DFT results

According to r2SCAN-D4//ωB97X-D3(BJ), the homogeneous gas reaction in which TaH3I2 and SiH4 swap ligands to yield TaH4I and SiH3I (remark: not checked against measurements; the saddle lies below the separated products) has a H(TS) − H(separated reactants) at 298 K on the singlet (S = 0) surface of 48.0 kJ/mol.
At the ωB97M-V//ωB97X-D3(BJ) level, the homogeneous gas reaction in which Sn(CH3)3Cl and Al(CH3)3 swap ligands to yield Sn(CH3)4 and Al(CH3)2Cl (remark: not checked against measurements) shows a H(TS) − H(separated reactants) at 298 K on the singlet (S = 0) surface of 9.9 kJ/mol.
According to PBE0-D3(BJ)//ωB97X-D3(BJ), vapor-phase GeH4 addition to RuO4 producing RuO2(GeH3O)(OH) (remark: not checked against measurements) has a H(TS) − H(separated reactants) at 298 K on the singlet (S = 0) surface of 14.2 kJ/mol.
At the ωB97M-V//ωB97X-D3(BJ) level, the gas-phase ligand exchange RhCl3 + Si(CH3)3(N(CH3)2) → Rh(N(CH3)2)Cl2 + SiCl(CH3)3 (remark: not checked against measurements; the saddle lies below the separated products; a ground state's spin is unsure) shows a H(TS) − H(separated reactants) at 298 K on the singlet (S = 0) surface of -100.9 kJ/mol.
At the PW6B95-D3(BJ)//ωB97X-D3(BJ) level, gas-phase HI activation by Ir(CH2CHCH2)(CO)2 through oxidative addition to yield IrH(CH2CHCH2)I(CO)2 (remark: the same calculation in ωB97M-V missed its lab check on activation energies) shows a H(TS) − H(separated reactants) at 298 K on the singlet (S = 0) surface of -18.1 kJ/mol.
At the r2SCAN-D4//ωB97X-D3(BJ) level, the gas-phase protolysis Mo(CH2CHCH2)Cp(CO)2 + CH3CH(CH3)OH → Mo(CH3CH(CH3)O)Cp(CO)2 + CH3CHCH2 (remark: the same calculation in ωB97M-V missed its lab check on activation energies) shows a H(TS) − H(separated reactants) at 298 K on the singlet (S = 0) surface of 62.7 kJ/mol.
According to PW6B95-D3(BJ)//ωB97X-D3(BJ), the gas-phase reaction Hf(CH3O)4 + CH3SH → Hf(CH3O)3(CH3S) + CH3OH (remark: the same calculation in ωB97M-V missed its lab check on activation energies; the saddle lies below the separated products) has a H(TS) − H(separated reactants) at 298 K on the singlet (S = 0) surface of 17.5 kJ/mol.
According to PBE0-D3(BJ)//ωB97X-D3(BJ), the gas-phase oxidative addition of HF to Rh(acac) to give RhH(acac)F (acac: acetylacetonate) (remark: the same calculation in ωB97M-V missed its lab check on activation energies; a ground state's spin is unsure) has a transition-state enthalpy relative to the separated reactants at 298 K for the triplet pathway of 47.5 kJ/mol.